First-principles data

- AlBN2 in R3m, at 5 GPa: SCAN calculated E_g^dir 4.426 eV
- ordered Sn0.125Si0.875 in Pmm2, under an applied pressure of 0.5 GPa: HSE06 calculated E_g^dir 0.946 eV